DFT results

Q: What does r²SCAN give for Li₃Ti₄O₈ (R-3m)?
A: The shear modulus is 81 GPa and the Young's modulus is 201 GPa.

Task: estimate the r²SCAN result for Heusler Ru2TiAl (Fm-3m).
Answer: shear modulus 98 GPa and Young's modulus 257 GPa

Task: estimate the r²SCAN result for cerium oxyselenide (Ce₂O₂Se) (I4/mmm).
Answer: shear modulus 28 GPa and Young's modulus 76 GPa

Task: estimate the r²SCAN result for MgInS₂ (Fd-3m).
Answer: shear modulus 38 GPa and Young's modulus 96 GPa

Q: What does r²SCAN+U give for Zn₃MnO₄ (I-42m)?
A: The shear modulus is 36 GPa and the Young's modulus is 98 GPa.

Q: What does r²SCAN give for strontium lutetium oxide (SrLu₂O₄) (Cmcm)?
A: The shear modulus is 74 GPa and the Young's modulus is 188 GPa.

Task: estimate the r²SCAN result for Sr₂CaGa₈ (Immm).
Answer: shear modulus 36 GPa and Young's modulus 87 GPa

Task: estimate the r²SCAN result for TiFeSb (F-43m).
Answer: shear modulus 65 GPa and Young's modulus 160 GPa